crystal	space group	functional	volume per atom [Å3/atom]
CaAg2Se4	I41/a	r2SCAN meta-GGA	24.7